{"formula": "AuSb", "sg": "No. 225", "case": "(1 1 0) face, film thickness 4.0 Å", "xc": "HSE06", "remark": "doubtful: it includes the strain energy of another functional's geometry", "surface energy [J/m2]": 0.6}
{"formula": "Ag3AsSe4", "sg": "Pmn21", "case": "(100) surface, 8.0 Å film", "xc": "LDA", "remark": "doubtful: it includes the strain energy of another functional's geometry", "surface energy [J/m2]": 0.3}
{"formula": "CuCdGaS₃", "sg": "No. 8", "case": "(0 1 0) face, film thickness 5.7 Å", "xc": "r2SCAN+SOC", "remark": "doubtful: it includes the strain energy of another functional's geometry", "surface energy [J/m2]": 0.5}
{"formula": "CuNb2O6", "sg": "P-1", "case": "(100) surface, 14.6 Å film", "xc": "r²SCAN", "remark": "not the ground state", "surface energy [J/m2]": 0.8}